First-principles data

We ran r2SCAN on the 193Ir Mössbauer spectrum of Ti4Ir2O (space group Fd-3m) and found that its quadrupole splitting (Ir) is 1.02 mm/s, its field gradient Vzz (Ir) is 6.62 ×10²¹ V/m² and its field gradient's asymmetry (Ir) is 0.00.

We ran r2SCAN with spin–orbit coupling on TiZn5 (space group Immm) and found that its orbital moments (spins along c, Ti) is -0.017 μB and its orbital moments (spins along [1 0.31 0], Ti) is -0.021 μB.

We ran r2SCAN+rVV10 on the 197Au Mössbauer parameters of monoclinic BaYAuTe3 (space group P21/m) and found that its quadrupole splitting (Au) is 0.40 mm/s, its field gradient Vzz (Au) is 3.47 ×10²¹ V/m² and its field gradient's asymmetry (Au) is 0.74.

When the 193Ir Mössbauer parameters of orthorhombic Ni5Ir (space group Cmmm) is calculated with r2SCAN, the quadrupole splitting (Ir) is -0.39 mm/s, the field gradient Vzz (Ir) is -2.41 ×10²¹ V/m² and the field gradient's asymmetry (Ir) is 0.54.

When the La_Ba defect in orthorhombic Ba(OH)I (space group Pnma) (in the growth that favours it most) is calculated with r2SCAN+rVV10 with HSE06 band edges (remark: further charges may be stable), the formation energy with Fermi level in mid gap is 1.14 eV.

We ran r2SCAN with spin–orbit coupling on Sc2FeGeC (space group P4/mmm) and found that its orbital moments (spins along b, Fe) is 0.033 μB.

When monoclinic FePt (space group C2/m) is calculated with r2SCAN, the field gradient's asymmetry (Fe) is 0.29, the field gradient Vzz (Pt) is 4.22 ×10²¹ V/m² and the field gradient's asymmetry (Pt) is 0.90.

We ran r2SCAN with spin–orbit coupling on orthorhombic K2LiMnP2 (space group Ibam) and found that its magnetic anisotropy constant is 0.10 MJ/m³, its magnetic anisotropy energy is 0.091 meV per magnetic atom, its magnetic anisotropy field is 0.79 T, its magnetic hardness parameter is 1.08 and its bound on the energy product is 22 kJ/m³.

We ran r2SCAN with HSE06 band edges on the V_Ge defect in monoclinic CaGe4O9 (space group C2) (site 4c at 0.22 0.29 0.32) (remark: further charges may be stable) and found that its zero phonon line (hole capture at charge -1) is 2.84 eV, its relaxation energy (hole capture at charge -1) is 1.84 eV, its mean phonon energy (hole capture at charge -1) is 39 meV, its lower bound on the Huang Rhys factor (hole capture at charge -1) is 47.5, its classical barrier to nonradiative capture (hole capture at charge -1) is 0.14 eV and its emission peak if radiative (hole capture at charge -1) is 1.00 eV.

We ran r2SCAN on orthorhombic Y3O2(SeO3)2Cl (space group Pnma) and found that its rms displacement at 298 K (Y, a) is 0.083 Å, its rms displacement at 298 K (Y, b) is 0.079 Å, its rms displacement at 298 K (Y, c) is 0.078 Å, its rms displacement at 298 K (Se, a) is 0.096 Å, its rms displacement at 298 K (Se, b) is 0.078 Å and its rms displacement at 298 K (Se, c) is 0.089 Å.

When orthorhombic Sr2NiAu (space group Amm2) is calculated with r2SCAN, the field gradient Vzz (Au) is 17.7 ×10²¹ V/m² and the field gradient's asymmetry (Au) is 0.83.

We ran r2SCAN with HSE06 band edges on the Nb_W defect in monoclinic ZnWO4 (in the growth that favours it most) and found that its formation energy with Fermi level at valence band top (charge 0) is 1.96 eV and its formation energy with Fermi level at valence band top (charge -1) is 2.81 eV.